Simulation summary

| formula | space group | observed | functional | result |
|---|---|---|---|---|
| monoclinic BaBiO<sub>3</sub> | C2/m | electronic permittivity 5.7 | r²SCAN shifted to the HSE06 gap | refractive index at long wavelengths 2.72; electronic permittivity 7.37; refractive index at 589 nm 1.88; birefringence at long wavelengths 0.096; birefringence at 589 nm 0.184; onset of direct absorption at 1 per μm 1.77 eV |
| hexagonal C1 Ge1 Mn2 | P6<sub>3</sub>/mmc | - | r²SCAN + spin-orbit coupling | magnetic anisotropy constant -0.56 MJ/m³; magnetic anisotropy energy -0.079 meV per magnetic atom |
| orthorhombic Ba3 Pt4 Sn4 | Immm | - | r2SCAN meta-GGA | permittivity at 633 nm (ε1) -6.3; permittivity at 633 nm (ε2) 12 |
| tetragonal Fe4 Mo1 Pt5 | P4/mmm | - | r2SCAN meta-GGA | electrons per atom (filled shells, Mo 4d) 5.2; band centre from the Fermi level (filled shells, Mo 4d) -3.03 eV; electrons per atom (filled shells, Fe 3d) 6.5; band centre from the Fermi level (filled shells, Fe 3d) -3.30 eV; electrons per atom (filled shells, Pt 5d) 9.0; band centre from the Fermi level (filled shells, Pt 5d) -3.96 eV |
| monoclinic Ga4 Mn2 O9 | C2/c | - | HSE06 hybrid DFT | sizes of the largest moments within atomic spheres (Mn) 3.33 μB |
| tetragonal In4 Rh5 Zn1 | P4/mmm | - | r2SCAN meta-GGA | absorption of a small sphere in water (400 to 700 nm) 18 μm²/μm³; absorption of a small sphere in water (700 to 1350 nm) 6.3 μm²/μm³ |
| CrTaSe4 | P2/m | - | r²SCAN+rVV10 | field gradient Vzz (Cr) 2.37 ×10²¹ V/m²; field gradient's asymmetry (Cr) 0.79; quadrupole coupling size (Cr) 8.60 MHz; highest NQR line (Cr) 4.73 MHz; field gradient Vzz (Ta) 12.9 ×10²¹ V/m²; field gradient's asymmetry (Ta) 0.99 |
| BaCuTiS3 | Cmcm | - | r2SCAN meta-GGA | magnetisation 0.095 T |